We ran r²SCAN on BaSrIn₂O₅ [P4/mmm] and found that its calculated least direct gap is 1.63 eV.
We ran r²SCAN on sodium tellurate(VI) [Pbam] and found that its net moment is 0.00 μB/atom.
When La₃CuAl₃Ge₂ [P6̄2m] is calculated with GGA-PBEsol, the net moment is 0.00 μB/atom.
We ran r2SCAN+rVV10 on rock-salt zirconium(IV) carbide and found that its energy of formation is -1.03 eV/atom. As measured, it has a formation enthalpy of -47.8 kcal/mol.
When Ca₃SnS₄ [R3m] is calculated with r2SCAN+rVV10 (remark: or more), the holes' distance to the next band at their edge is 3.00 eV and the holes' least distance to the next band, among the states near their edge is 3.00 eV.
When KBa2Ta3O10 [Amm2] is calculated with r²SCAN, the energy of formation is -3.16 eV/atom.
We ran r²SCAN on Mg₂CuZn₃ [P6₃/mmc] and found that its net moment is 0.00 μB/atom.
When CsCl-type rubidium iodide is calculated with r2SCAN+rVV10, the density is 4.23 g/cm³, the energy above competing phases is -281 meV/atom and the cohesive energy is 2.85 eV/atom. As measured, RbI (Fm-3m) has a density of 3.549 g/cm³ (single crystal, 300 K). As measured, RbI (NaCl structure, Fm-3m) has a cohesive energy of 2.71 eV per atom.